Relaxed structures from a DFT study of V on Si's site at the C core of the basal 90° Shockley partial in SiC (P63mc)

They can include metastable forms and reference structures, such as a clean host or a free molecule. Learned potentials proposed many of the starting structures, and made any amorphous part.

The defect in the dipole's cell (C448Si447V, charge +1), relaxed in r2SCAN:
896
Lattice="19.5304 -20.1947 -1.4829 17.7455 20.1947 1.5496 0 0 12.3107" pbc="T T T"
C 7.014 -2.982 -0.079
Si 5.323 -2.27 -0.089
C 19.105 -17.97 -0.033
Si 20.9 -17.344 -0.031
C 20.985 -15.451 -0.008
C 15.69 -15.425 -0.014
Si 17.462 -14.801 -0.007
Si 22.775 -14.825 0
C 17.5 -12.908 0.014
C 22.815 -12.921 0.024
Si 15.736 -12.277 0.014
Si 21.041 -12.285 0.022
Si 26.389 -12.31 0.047
C 10.428 -10.416 0.023
C 15.736 -10.397 0.032
C 21.052 -10.391 0.04
Si 13.963 -9.781 0.032
Si 19.272 -9.76 0.041
C 8.647 -7.952 0.006
C 13.941 -7.901 0.05
Si 10.42 -7.361 0.037
C 31.813 -5.316 0.028
Si 6.935 -4.867 -0.032
Si 28.179 -4.574 0.036
C 33.737 -2.811 -0.006
C 28.169 -2.601 0.001
Si 31.968 -2.149 -0.022
C 26.399 -10.395 0.052
Si 24.619 -9.746 0.05
C 19.25 -7.863 0.059
C 24.615 -7.83 0.065
C 29.973 -7.823 0.052
Si 15.696 -7.26 0.058
Si 21.022 -7.23 0.066
Si 26.399 -7.175 0.066
C 10.41 -5.508 0.059
C 15.643 -5.375 0.082
C 20.967 -5.339 0.087
C 26.383 -5.255 0.081
Si 12.136 -4.819 0.078
Si 17.391 -4.728 0.088
Si 22.736 -4.692 0.094
C 12.068 -2.924 0.121
C 17.273 -2.834 0.112
C 22.618 -2.799 0.124
Si 10.301 -2.409 0.128
Si 15.479 -2.219 0.12
Si 20.791 -2.187 0.118
Si 26.224 -2.075 0.132
C 15.244 -0.333 0.146
C 20.572 -0.303 0.137
Si 18.767 0.323 0.126
Si 13.42 0.282 0.186
Si 24.046 0.369 0.195
C 25.84 -0.22 0.3
C 9.8 -0.546 0.388
C 8.256 -0.576 1.165
C 29.622 -0.195 1.303
C 2.928 -0.319 1.422
Si 4.752 0.291 1.383
Si 31.412 0.386 1.425
C 4.941 2.182 1.437
Si 18.245 -17.333 1.509
C 23.657 -15.471 1.535
C 18.329 -15.442 1.529
Si 14.833 -14.777 1.529
Si 20.109 -14.811 1.534
C 14.857 -12.894 1.55
Si 7.767 -7.356 1.539
C 7.78 -5.493 1.524
C 4.434 -2.884 1.458
C 31 -2.758 1.53
Si 7.867 -2.437 1.469
Si 2.708 -2.217 1.457
Si 34.67 -2.185 1.526
Si 29.208 -2.05 1.5
C 34.883 -0.291 1.49
Si 36.684 0.333 1.503
C 31.587 2.275 1.498
Si 6.771 2.779 1.458
Si 33.36 2.882 1.512
Si 28.166 3.02 1.525
C 6.821 4.681 1.499
C 28.179 4.868 1.541
Si 29.948 5.45 1.539
Si 10.43 10.442 1.544
C 15.8 12.31 1.531
C 21.099 12.282 1.536
Si 17.584 12.931 1.529
Si 22.87 12.882 1.537
Si 12.242 12.977 1.529
C 17.645 14.824 1.508
C 22.909 14.762 1.514
Si 19.434 15.449 1.504
Si 14.099 15.486 1.504
C 19.557 17.348 1.474
Si 17.811 17.995 1.473
C 20.152 -12.913 1.557
C 25.488 -12.943 1.579
Si 13.091 -12.273 1.551
Si 18.382 -12.283 1.557
Si 23.711 -12.292 1.569
C 13.088 -10.406 1.567
C 18.388 -10.394 1.575
C 23.725 -10.388 1.584
Si 11.313 -9.809 1.565
Si 16.613 -9.765 1.575
Si 21.941 -9.753 1.584
Si 27.291 -9.744 1.595
C 11.301 -7.945 1.575
C 16.587 -7.875 1.594
C 21.927 -7.85 1.601
C 27.296 -7.817 1.602
Si 13.053 -7.299 1.589
Si 18.352 -7.243 1.601
Si 23.706 -7.208 1.607
Si 29.079 -7.168 1.59
C 13.015 -5.421 1.614
C 18.293 -5.355 1.623
C 23.664 -5.31 1.627
C 29.093 -5.234 1.577
Si 9.543 -4.92 1.598
Si 14.75 -4.752 1.624
Si 20.053 -4.713 1.63
Si 30.924 -4.658 1.564
Si 25.445 -4.644 1.631
C 10.503 2.094 1.641
C 15.936 2.202 1.645
C 21.248 2.229 1.644
C 26.43 2.389 1.638
Si 12.308 2.776 1.641
Si 17.701 2.838 1.637
Si 22.987 2.876 1.644
C 12.237 4.675 1.601
C 17.614 4.726 1.609
C 22.92 4.76 1.61
Si 8.629 5.295 1.562
Si 14.024 5.335 1.601
Si 19.38 5.365 1.606
Si 24.663 5.43 1.596
C 8.637 7.222 1.555
C 13.992 7.241 1.578
C 19.339 7.257 1.583
C 24.643 7.301 1.577
C 29.954 7.32 1.559
Si 12.206 7.869 1.569
Si 17.559 7.88 1.578
Si 22.869 7.892 1.579
Si 28.18 7.919 1.562
C 12.207 9.78 1.551
C 17.55 9.771 1.557
C 22.856 9.766 1.563
Si 15.776 10.408 1.551
Si 21.088 10.394 1.557
Si 26.397 10.377 1.566
C 9.555 -3.074 1.655
C 14.641 -2.857 1.653
C 19.931 -2.82 1.653
C 25.35 -2.745 1.668
Si 12.857 -2.262 1.671
Si 18.123 -2.201 1.652
Si 23.485 -2.156 1.668
C 12.533 -0.379 1.739
C 17.913 -0.316 1.665
C 23.217 -0.279 1.719
Si 16.101 0.31 1.675
Si 21.417 0.338 1.68
Si 10.662 0.202 1.864
Si 26.623 0.544 1.882
Si 7.427 0.225 2.793
Si 28.833 0.548 2.806
C 5.597 -0.365 2.898
C 19.105 -17.97 3.046
Si 20.9 -17.344 3.048
C 6.999 -2.989 3.009
Si 5.319 -2.262 2.988
C 32.239 -0.263 2.978
Si 2.067 0.322 2.968
Si 34.037 0.349 3.023
C 7.677 2.106 2.976
C 2.241 2.213 2.987
C 34.207 2.239 3.049
C 29.009 2.394 3.042
Si 4.051 2.829 2.984
Si 30.767 2.943 3.045
Si 5.927 5.34 3.039
C 14.976 14.842 3.046
C 20.288 14.805 3.048
Si 22.066 15.413 3.047
Si 16.778 15.465 3.043
C 16.897 17.363 3.017
C 20.984 -15.451 3.07
C 15.69 -15.425 3.064
Si 17.463 -14.802 3.071
Si 22.774 -14.824 3.078
C 17.5 -12.908 3.092
C 22.815 -12.921 3.102
Si 15.736 -12.277 3.092
Si 21.041 -12.285 3.1
Si 26.389 -12.31 3.125
C 10.428 -10.416 3.1
C 15.736 -10.397 3.11
C 21.052 -10.391 3.118
C 26.399 -10.395 3.13
Si 13.963 -9.78 3.109
Si 19.272 -9.76 3.118
Si 24.618 -9.745 3.128
C 8.648 -7.952 3.084
C 13.94 -7.9 3.126
C 19.25 -7.863 3.137
C 24.615 -7.83 3.143
C 29.973 -7.823 3.13
Si 10.42 -7.359 3.113
Si 15.696 -7.259 3.135
Si 21.022 -7.23 3.143
Si 26.399 -7.176 3.144
C 10.41 -5.504 3.135
C 31.813 -5.316 3.105
Si 6.929 -4.867 3.053
Si 28.179 -4.574 3.114
C 33.737 -2.811 3.072
C 28.169 -2.601 3.079
Si 31.968 -2.149 3.055
Si 9.542 2.7 3.141
C 9.526 4.628 3.117
C 14.934 4.71 3.146
C 20.275 4.737 3.15
C 25.545 4.831 3.136
C 30.813 4.816 3.072
Si 11.322 5.301 3.131
Si 16.71 5.354 3.143
Si 22.03 5.381 3.145
Si 27.3 5.465 3.09
C 11.31 7.222 3.109
C 16.671 7.252 3.12
C 21.995 7.267 3.122
C 27.295 7.326 3.099
Si 9.531 7.87 3.095
Si 14.886 7.875 3.114
Si 20.219 7.882 3.119
Si 25.52 7.91 3.112
C 9.537 9.79 3.083
C 14.882 9.773 3.093
C 20.207 9.766 3.099
C 25.511 9.773 3.106
Si 13.105 10.419 3.087
Si 18.437 10.402 3.093
Si 23.737 10.383 3.099
C 13.127 12.33 3.07
C 18.457 12.299 3.071
C 23.739 12.259 3.081
Si 14.92 12.945 3.066
Si 20.232 12.914 3.07
C 15.642 -5.374 3.158
C 20.967 -5.339 3.164
C 26.383 -5.255 3.158
Si 12.139 -4.82 3.158
Si 17.391 -4.728 3.165
Si 22.736 -4.692 3.172
C 12.078 -2.932 3.203
C 17.271 -2.834 3.187
C 22.618 -2.799 3.202
Si 10.319 -2.403 3.23
Si 15.476 -2.219 3.194
Si 20.791 -2.187 3.195
Si 26.224 -2.075 3.21
C 15.237 -0.334 3.217
C 20.572 -0.303 3.214
Si 18.767 0.323 3.202
C 13.24 2.17 3.19
C 18.604 2.215 3.179
C 23.866 2.26 3.19
Si 15.019 2.819 3.178
Si 20.357 2.851 3.178
Si 25.57 2.969 3.175
Si 13.407 0.278 3.259
Si 24.046 0.369 3.272
C 25.84 -0.22 3.378
C 9.877 -0.565 3.512
C 8.297 -0.56 4.175
C 29.622 -0.195 4.381
C 4.432 -2.878 4.535
Si 7.886 -2.394 4.527
Si 2.707 -2.216 4.536
C 2.925 -0.319 4.5
Si 4.741 0.295 4.462
Si 31.412 0.386 4.503
C 4.934 2.184 4.515
Si 6.768 2.778 4.526
C 18.007 19.891 4.525
Si 18.245 -17.333 4.587
C 23.657 -15.47 4.613
C 18.329 -15.442 4.607
Si 14.833 -14.777 4.606
Si 20.11 -14.811 4.613
C 14.857 -12.894 4.627
C 20.152 -12.913 4.635
Si 13.091 -12.273 4.628
Si 18.383 -12.283 4.634
Si 23.711 -12.292 4.647
C 13.088 -10.406 4.644
Si 11.313 -9.809 4.642
Si 7.766 -7.356 4.618
C 7.779 -5.497 4.602
Si 30.924 -4.658 4.641
C 31 -2.758 4.608
Si 34.669 -2.185 4.605
Si 29.209 -2.05 4.578
C 34.882 -0.291 4.569
Si 36.683 0.333 4.583
C 31.587 2.275 4.576
Si 33.361 2.882 4.59
Si 28.166 3.02 4.603
C 6.819 4.68 4.575
C 28.179 4.868 4.618
Si 8.626 5.293 4.639
Si 29.948 5.45 4.616
C 8.636 7.221 4.633
C 29.954 7.32 4.636
Si 12.205 7.868 4.646
Si 28.18 7.919 4.64
C 12.206 9.78 4.628
C 17.55 9.771 4.635
C 22.856 9.766 4.641
Si 10.43 10.442 4.621
Si 15.776 10.408 4.629
Si 21.088 10.394 4.635
Si 26.397 10.377 4.643
C 15.8 12.31 4.608
C 21.098 12.281 4.613
Si 17.583 12.931 4.606
Si 22.869 12.88 4.616
Si 12.242 12.977 4.606
C 17.644 14.824 4.585
C 22.905 14.759 4.594
Si 19.432 15.449 4.582
Si 14.099 15.486 4.582
C 19.554 17.348 4.553
Si 17.809 17.995 4.551
C 25.488 -12.943 4.656
C 18.388 -10.394 4.653
C 23.725 -10.388 4.662
Si 16.613 -9.765 4.653
Si 21.941 -9.753 4.661
Si 27.291 -9.744 4.673
C 11.301 -7.945 4.651
C 16.587 -7.875 4.671
C 21.927 -7.85 4.679
C 27.296 -7.817 4.68
Si 13.054 -7.3 4.667
Si 18.352 -7.243 4.678
Si 23.706 -7.208 4.685
Si 29.079 -7.168 4.668
C 13.018 -5.425 4.692
C 18.293 -5.355 4.699
C 23.664 -5.31 4.705
C 29.093 -5.234 4.655
Si 9.542 -4.919 4.676
Si 14.753 -4.754 4.702
Si 20.053 -4.713 4.707
Si 25.444 -4.644 4.708
C 9.555 -3.085 4.736
C 14.649 -2.859 4.732
C 19.931 -2.821 4.73
C 25.35 -2.745 4.746
Si 18.123 -2.202 4.728
Si 23.485 -2.156 4.745
C 17.913 -0.316 4.74
Si 16.1 0.309 4.749
C 10.507 2.087 4.719
C 15.935 2.202 4.721
C 21.248 2.229 4.722
C 26.43 2.389 4.716
Si 12.305 2.773 4.719
Si 17.701 2.837 4.714
Si 22.987 2.876 4.722
C 12.237 4.673 4.678
C 17.614 4.726 4.687
C 22.92 4.76 4.688
Si 14.022 5.334 4.678
Si 19.38 5.364 4.684
Si 24.663 5.43 4.673
C 13.992 7.24 4.655
C 19.339 7.257 4.661
C 24.643 7.3 4.655
Si 17.559 7.88 4.656
Si 22.869 7.892 4.657
Si 12.868 -2.262 4.751
C 12.567 -0.378 4.829
C 23.216 -0.279 4.797
Si 21.416 0.338 4.757
Si 10.701 0.19 4.953
Si 26.623 0.544 4.96
Si 7.483 0.213 5.823
Si 28.833 0.548 5.884
C 5.619 -0.36 5.963
Si 2.071 0.322 6.047
C 7.684 2.108 6.047
C 19.106 -17.97 6.125
Si 20.901 -17.345 6.126
C 20.985 -15.452 6.149
C 15.69 -15.425 6.142
Si 17.462 -14.801 6.148
Si 6.933 -4.857 6.125
C 7.01 -2.98 6.075
C 33.737 -2.811 6.15
Si 5.33 -2.255 6.059
Si 31.968 -2.149 6.134
C 32.239 -0.263 6.056
Si 34.037 0.349 6.102
C 2.241 2.213 6.066
C 34.207 2.239 6.127
C 29.009 2.394 6.12
Si 4.051 2.83 6.062
Si 30.767 2.943 6.122
C 30.812 4.816 6.15
Si 5.927 5.339 6.115
C 13.127 12.33 6.148
C 18.457 12.299 6.149
Si 14.92 12.945 6.144
Si 20.232 12.915 6.148
C 14.976 14.842 6.124
C 20.287 14.806 6.126
Si 22.066 15.417 6.124
Si 16.778 15.465 6.121
C 16.897 17.363 6.096
Si 22.775 -14.825 6.156
C 17.5 -12.908 6.169
C 22.815 -12.921 6.181
Si 15.736 -12.277 6.17
Si 21.041 -12.285 6.178
Si 26.389 -12.311 6.202
C 10.429 -10.416 6.178
C 15.736 -10.397 6.187
C 21.052 -10.391 6.196
C 26.399 -10.396 6.208
Si 13.963 -9.781 6.187
Si 19.272 -9.76 6.196
Si 24.619 -9.746 6.205
C 8.648 -7.953 6.161
C 13.941 -7.902 6.203
C 19.249 -7.863 6.214
C 24.615 -7.83 6.22
C 29.973 -7.823 6.207
Si 10.421 -7.361 6.19
Si 15.697 -7.261 6.213
Si 21.022 -7.23 6.221
Si 26.399 -7.176 6.222
C 10.412 -5.509 6.211
C 15.644 -5.376 6.236
C 20.966 -5.339 6.242
C 26.383 -5.255 6.236
C 31.813 -5.316 6.183
Si 12.141 -4.824 6.234
Si 17.393 -4.728 6.242
Si 22.736 -4.692 6.25
Si 28.179 -4.574 6.192
C 28.169 -2.601 6.157
Si 9.545 2.697 6.213
C 9.528 4.627 6.195
C 14.935 4.71 6.223
C 20.275 4.737 6.227
C 25.545 4.831 6.213
Si 11.322 5.301 6.208
Si 16.711 5.354 6.22
Si 22.03 5.38 6.222
Si 27.3 5.465 6.168
C 11.311 7.222 6.187
C 16.671 7.252 6.198
C 21.995 7.267 6.199
C 27.295 7.326 6.177
Si 9.532 7.87 6.172
Si 14.886 7.875 6.191
Si 20.219 7.882 6.196
Si 25.52 7.91 6.19
C 9.537 9.79 6.161
C 14.882 9.773 6.171
C 20.207 9.766 6.177
C 25.511 9.773 6.183
Si 13.105 10.419 6.164
Si 18.438 10.403 6.17
Si 23.737 10.383 6.177
C 23.739 12.258 6.159
C 12.085 -2.936 6.279
C 17.276 -2.835 6.265
C 22.618 -2.799 6.279
Si 10.324 -2.411 6.302
Si 15.484 -2.22 6.272
Si 20.791 -2.187 6.272
Si 26.224 -2.075 6.287
C 15.253 -0.334 6.298
C 20.572 -0.304 6.291
Si 13.432 0.279 6.337
Si 18.766 0.323 6.279
Si 24.045 0.369 6.35
C 13.245 2.171 6.268
C 18.603 2.215 6.256
C 23.866 2.26 6.267
Si 15.021 2.82 6.255
Si 20.357 2.851 6.255
Si 25.569 2.969 6.252
C 25.84 -0.22 6.456
C 9.893 -0.575 6.593
C 8.318 -0.559 7.238
C 29.622 -0.194 7.458
Si 4.763 0.295 7.531
C 4.441 -2.875 7.611
Si 7.894 -2.391 7.593
Si 2.714 -2.215 7.613
C 2.939 -0.318 7.577
C 34.884 -0.291 7.647
Si 31.412 0.386 7.581
C 4.94 2.185 7.591
Si 6.773 2.778 7.591
C 19.555 17.349 7.632
Si 17.81 17.995 7.63
C 18.009 19.891 7.605
Si 18.245 -17.332 7.665
C 23.66 -15.473 7.692
C 18.329 -15.441 7.684
Si 14.833 -14.777 7.684
Si 20.109 -14.811 7.69
C 14.857 -12.894 7.705
C 20.152 -12.913 7.712
C 25.49 -12.946 7.735
Si 13.092 -12.273 7.706
Si 18.382 -12.283 7.712
Si 23.712 -12.293 7.725
C 13.088 -10.406 7.722
C 18.388 -10.394 7.73
C 23.725 -10.389 7.74
Si 11.314 -9.81 7.719
Si 16.613 -9.766 7.731
Si 21.942 -9.754 7.739
C 11.302 -7.947 7.729
C 16.587 -7.875 7.749
Si 7.766 -7.355 7.694
Si 13.056 -7.303 7.744
Si 29.079 -7.168 7.745
C 7.78 -5.495 7.677
C 29.092 -5.235 7.732
Si 30.924 -4.658 7.719
C 30.999 -2.758 7.686
Si 34.67 -2.185 7.683
Si 29.208 -2.05 7.656
Si 36.686 0.334 7.661
C 31.587 2.275 7.654
Si 33.36 2.882 7.668
Si 28.166 3.02 7.68
C 6.821 4.68 7.651
C 28.179 4.868 7.696
Si 8.628 5.293 7.714
Si 29.948 5.45 7.694
C 8.637 7.221 7.71
C 13.992 7.241 7.733
C 19.339 7.258 7.738
C 24.642 7.3 7.733
C 29.954 7.32 7.714
Si 12.206 7.868 7.723
Si 17.559 7.88 7.733
Si 22.869 7.892 7.735
Si 28.18 7.919 7.717
C 12.207 9.78 7.706
C 17.55 9.771 7.713
C 22.856 9.765 7.718
Si 10.43 10.442 7.699
Si 15.776 10.408 7.706
Si 21.088 10.395 7.712
Si 26.397 10.377 7.721
C 15.8 12.31 7.686
C 21.099 12.283 7.691
Si 17.584 12.931 7.684
Si 22.87 12.883 7.692
Si 12.242 12.977 7.684
C 17.644 14.824 7.664
C 22.908 14.763 7.67
Si 14.099 15.486 7.66
Si 19.433 15.45 7.66
Si 27.291 -9.744 7.75
C 21.927 -7.85 7.757
C 27.296 -7.817 7.757
Si 18.352 -7.243 7.756
Si 23.706 -7.208 7.762
C 13.021 -5.429 7.768
C 18.293 -5.355 7.778
C 23.664 -5.31 7.782
Si 9.543 -4.925 7.75
Si 14.755 -4.755 7.779
Si 20.053 -4.714 7.785
Si 25.444 -4.644 7.786
C 9.559 -3.092 7.809
C 14.655 -2.861 7.809
C 19.932 -2.821 7.808
C 25.349 -2.745 7.823
Si 12.877 -2.266 7.824
Si 18.125 -2.202 7.807
Si 23.485 -2.156 7.823
C 17.917 -0.317 7.82
Si 16.107 0.309 7.829
Si 21.416 0.338 7.835
C 10.514 2.081 7.797
C 15.938 2.202 7.799
C 21.247 2.229 7.799
C 26.43 2.389 7.793
Si 12.309 2.774 7.794
Si 17.702 2.838 7.791
Si 22.986 2.876 7.8
C 12.238 4.674 7.756
C 17.614 4.726 7.764
C 22.92 4.76 7.765
Si 14.024 5.335 7.755
Si 19.38 5.365 7.761
Si 24.663 5.43 7.751
C 12.587 -0.381 7.903
C 23.216 -0.279 7.875
Si 10.735 0.181 8.017
Si 26.623 0.544 8.038
Si 7.504 0.229 8.875
C 5.645 -0.359 9.04
Si 28.832 0.548 8.961
Si 5.335 -2.254 9.135
C 32.239 -0.262 9.133
Si 2.082 0.322 9.124
C 7.69 2.114 9.123
C 2.246 2.212 9.144
Si 4.056 2.827 9.138
C 19.106 -17.97 9.201
Si 20.901 -17.344 9.203
C 20.985 -15.452 9.226
C 15.69 -15.425 9.219
Si 17.462 -14.801 9.226
Si 22.775 -14.826 9.233
C 17.5 -12.908 9.247
Si 15.736 -12.277 9.247
C 8.648 -7.953 9.238
Si 6.937 -4.856 9.201
C 7.018 -2.971 9.152
C 33.737 -2.811 9.227
C 28.169 -2.601 9.234
Si 31.968 -2.149 9.211
Si 34.037 0.349 9.179
C 34.207 2.239 9.205
C 29.008 2.394 9.197
Si 30.767 2.943 9.2
C 30.812 4.816 9.228
Si 5.93 5.334 9.192
Si 27.3 5.465 9.246
Si 9.532 7.87 9.249
C 9.537 9.79 9.239
C 14.882 9.774 9.248
Si 13.106 10.419 9.242
Si 18.438 10.403 9.248
C 13.127 12.33 9.225
C 18.458 12.3 9.227
C 23.739 12.258 9.236
Si 14.92 12.946 9.222
Si 20.233 12.917 9.225
C 14.976 14.842 9.202
C 20.29 14.807 9.203
Si 22.069 15.42 9.2
Si 16.778 15.465 9.199
C 16.897 17.364 9.174
C 22.815 -12.922 9.258
Si 21.041 -12.285 9.255
Si 26.389 -12.311 9.28
C 10.429 -10.416 9.256
C 15.736 -10.397 9.265
C 21.052 -10.391 9.274
C 26.399 -10.395 9.286
Si 13.963 -9.781 9.265
Si 19.272 -9.76 9.274
Si 24.619 -9.746 9.283
C 13.941 -7.901 9.283
C 19.249 -7.863 9.292
C 24.615 -7.83 9.298
C 29.973 -7.823 9.285
Si 10.421 -7.363 9.267
Si 15.697 -7.26 9.291
Si 21.022 -7.23 9.299
Si 26.399 -7.176 9.3
C 10.415 -5.511 9.289
C 15.643 -5.375 9.315
C 20.967 -5.339 9.32
C 26.383 -5.255 9.314
C 31.813 -5.316 9.261
Si 12.147 -4.83 9.31
Si 17.392 -4.728 9.321
Si 22.736 -4.692 9.328
Si 28.179 -4.574 9.269
C 17.275 -2.835 9.345
C 13.248 2.172 9.345
C 18.603 2.215 9.335
C 23.866 2.26 9.345
Si 9.552 2.704 9.284
Si 15.024 2.821 9.332
Si 20.357 2.851 9.333
Si 25.569 2.969 9.33
C 9.531 4.63 9.271
C 14.937 4.711 9.301
C 20.275 4.737 9.305
C 25.545 4.831 9.291
Si 11.325 5.303 9.284
Si 16.712 5.355 9.298
Si 22.03 5.381 9.3
C 11.312 7.223 9.264
C 16.671 7.253 9.275
C 21.995 7.267 9.277
C 27.295 7.326 9.255
Si 14.886 7.875 9.269
Si 20.22 7.882 9.274
Si 25.519 7.91 9.268
C 20.207 9.767 9.254
C 25.511 9.772 9.261
Si 23.737 10.383 9.254
C 12.098 -2.947 9.353
C 22.618 -2.799 9.357
Si 10.345 -2.439 9.365
Si 15.483 -2.22 9.352
Si 20.791 -2.187 9.351
Si 26.224 -2.075 9.365
C 15.254 -0.334 9.378
C 20.572 -0.304 9.37
Si 13.435 0.282 9.415
Si 18.768 0.323 9.358
Si 24.045 0.369 9.427
C 25.84 -0.22 9.533
C 9.934 -0.608 9.638
C 8.454 -0.564 10.235
C 29.622 -0.194 10.536
Si 4.789 0.29 10.614
Si 18.245 -17.332 10.742
C 4.442 -2.878 10.686
Si 7.903 -2.41 10.675
Si 2.716 -2.217 10.691
Si 29.208 -2.05 10.733
C 2.952 -0.321 10.657
C 34.883 -0.291 10.723
Si 36.686 0.334 10.737
Si 31.412 0.386 10.658
C 4.946 2.179 10.672
C 31.587 2.275 10.731
Si 6.776 2.766 10.669
Si 33.36 2.882 10.746
C 6.826 4.673 10.733
C 17.645 14.825 10.741
C 22.911 14.765 10.747
Si 14.099 15.486 10.737
Si 19.434 15.45 10.737
C 19.558 17.35 10.709
Si 17.812 17.995 10.708
C 18.016 19.891 10.683
C 23.659 -15.472 10.768
C 18.329 -15.441 10.762
Si 14.833 -14.777 10.762
Si 20.109 -14.811 10.767
C 14.857 -12.894 10.783
C 20.151 -12.913 10.79
C 25.489 -12.945 10.811
Si 13.091 -12.273 10.784
Si 18.382 -12.283 10.79
Si 23.712 -12.293 10.802
C 13.088 -10.406 10.8
C 18.388 -10.394 10.808
C 23.725 -10.389 10.818
Si 11.313 -9.809 10.798
Si 16.613 -9.765 10.808
Si 21.942 -9.754 10.817
Si 27.291 -9.744 10.828
C 11.301 -7.945 10.808
C 16.587 -7.875 10.828
C 21.927 -7.85 10.834
C 27.296 -7.817 10.835
Si 7.766 -7.357 10.77
Si 13.055 -7.301 10.824
Si 18.352 -7.243 10.834
Si 23.706 -7.208 10.84
Si 29.079 -7.168 10.823
C 7.781 -5.497 10.753
C 29.092 -5.235 10.81
Si 9.545 -4.931 10.828
Si 30.924 -4.658 10.797
C 30.999 -2.758 10.763
Si 34.67 -2.185 10.76
Si 28.166 3.02 10.758
C 12.24 4.676 10.833
C 17.614 4.726 10.842
C 22.92 4.76 10.843
C 28.179 4.868 10.774
Si 8.632 5.295 10.792
Si 14.025 5.336 10.833
Si 19.38 5.365 10.839
Si 24.663 5.43 10.829
Si 29.948 5.45 10.772
C 8.637 7.221 10.787
C 13.993 7.241 10.81
C 19.339 7.258 10.816
C 24.643 7.3 10.81
C 29.954 7.32 10.792
Si 12.207 7.87 10.801
Si 17.559 7.88 10.811
Si 22.869 7.892 10.812
Si 28.18 7.919 10.795
C 12.207 9.781 10.783
C 17.55 9.771 10.79
C 22.856 9.766 10.796
Si 10.43 10.442 10.777
Si 15.777 10.409 10.784
Si 21.089 10.395 10.79
Si 26.397 10.377 10.798
C 15.8 12.31 10.764
C 21.1 12.284 10.768
Si 17.584 12.931 10.762
Si 22.872 12.884 10.769
Si 12.242 12.977 10.762
C 13.018 -5.425 10.85
C 18.293 -5.355 10.856
C 23.664 -5.31 10.86
Si 14.753 -4.754 10.858
Si 20.053 -4.714 10.863
Si 25.444 -4.644 10.864
C 9.563 -3.097 10.879
C 14.649 -2.859 10.889
C 19.931 -2.821 10.887
C 25.35 -2.745 10.901
Si 12.869 -2.263 10.903
Si 18.124 -2.202 10.886
Si 23.485 -2.156 10.901
C 17.915 -0.316 10.899
Si 16.104 0.31 10.909
Si 21.416 0.338 10.913
C 10.515 2.09 10.871
C 15.937 2.202 10.878
C 21.248 2.229 10.877
C 26.43 2.389 10.871
Si 12.315 2.777 10.87
Si 17.702 2.838 10.87
Si 22.987 2.876 10.877
C 12.574 -0.375 10.98
C 23.216 -0.279 10.953
Si 10.72 0.199 11.077
Si 26.623 0.544 11.115
V 7.619 0.184 11.922
Si 28.833 0.548 12.039
C 5.634 -0.389 12.152
C 32.239 -0.262 12.211
Si 2.076 0.321 12.199
C 7.713 2.137 12.226
C 2.245 2.212 12.219
Si 4.055 2.828 12.217
Si 34.037 0.349 12.256
C 34.207 2.239 12.282
C 29.009 2.394 12.275
Si 30.767 2.943 12.278
C 9.537 4.64 12.349
C 30.812 4.816 12.305
Si 5.929 5.336 12.271
Si 27.3 5.465 12.324
C 11.313 7.226 12.342
C 27.295 7.326 12.332
Si 9.532 7.871 12.327
Si 14.886 7.875 12.347
Si 25.52 7.91 12.345
C 9.537 9.79 12.316
C 14.882 9.773 12.326
C 20.207 9.767 12.332
C 25.511 9.773 12.339
Si 13.106 10.419 12.32
Si 18.438 10.403 12.326
Si 23.737 10.383 12.332
C 13.127 12.33 12.303
C 18.458 12.299 12.304
C 23.739 12.258 12.313
Si 14.92 12.945 12.299
Si 20.233 12.916 12.303
C 14.977 14.842 12.279
C 20.29 14.806 12.281
Si 22.069 15.417 12.276
Si 16.778 15.465 12.276
C 16.897 17.363 12.251
C 13.243 2.173 12.425
C 18.604 2.215 12.413
C 23.866 2.26 12.423
Si 9.573 2.722 12.371
Si 15.022 2.821 12.412
Si 20.357 2.851 12.411
Si 25.57 2.969 12.408
C 14.935 4.711 12.379
C 20.275 4.737 12.383
C 25.545 4.831 12.369
Si 11.33 5.308 12.363
Si 16.711 5.355 12.376
Si 22.03 5.381 12.378
C 16.671 7.252 12.353
C 21.995 7.267 12.355
Si 20.22 7.882 12.352
C 18.012 19.891 13.757
